Within WC, Li₂RbCsBr₃Cl [Amm2] (remark: doubtful: it includes the strain energy of another functional's geometry) is found to have a ΔH_f of -1.80 eV atom⁻¹.

Within rSCAN, Ga₂AlCd₃Sb₃Te₃ [Cm] (remark: doubtful: it includes the strain energy of another functional's geometry) is found to have a ΔH_f of -0.37 eV atom⁻¹.

AgNa₂K₃Te₃ [Amm2] was studied in SevenNet-l3i5 (machine-learned potential), where its ΔH_f equals -0.87 eV atom⁻¹.

Within r²SCAN+D3(BJ), Na₆S₂Se [I4/mmm] (remark: doubtful: it includes the strain energy of another functional's geometry) is found to have a ΔH_f of -1.32 eV atom⁻¹.

Within MACE-MPA-0 (machine-learned potential), Zr₃Sc [Pmm2] is found to have a ΔH_f of -0.02 eV atom⁻¹.

CuIn3As2Se2 [P-4m2] was studied in PET-OMat-S (machine-learned potential), where its ΔH_f equals -0.33 eV atom⁻¹.

Within TPSS, Mo₂WTaN₄ [Amm2] (remark: doubtful: it includes the strain energy of another functional's geometry) is found to have a ΔH_f of -0.50 eV atom⁻¹.

Within HSE06, MoSn2S6 [R-3] (remark: doubtful: it includes the strain energy of another functional's geometry) is found to have a ΔH_f of -0.35 eV atom⁻¹.

Bi₂GaIn [I4̄2d] was studied in LDA, where its ΔH_f equals 0.01 eV atom⁻¹.

IrDySi₃ [I4mm] was studied in r2SCAN, where its ΔH_f equals -0.84 eV atom⁻¹.

Nb₂CSi [P6₃/mmc] was studied in mBEEF, where its ΔH_f equals -0.55 eV atom⁻¹.

Within PBEsol, Ba2YAsO6 [Fm-3m] is found to have a ΔH_f of -2.68 eV atom⁻¹.

Within PET-MAD-S 1.6 (machine-learned potential), ZrLiKF₆ [P312] is found to have a ΔH_f of -3.69 eV atom⁻¹.

Within r²SCAN+rVV10, AuSrBaSb [F4̄3m] is found to have a ΔH_f of -1.08 eV atom⁻¹.

Sn₃Fe₆TiHf₂ [Immm] was studied in PET-OMat-S (machine-learned potential), where its ΔH_f equals -0.25 eV atom⁻¹.

AuKC₂ [P4/mmm] was studied in SCAN (remark: doubtful: it includes the strain energy of another functional's geometry), where its ΔH_f equals 0.10 eV atom⁻¹.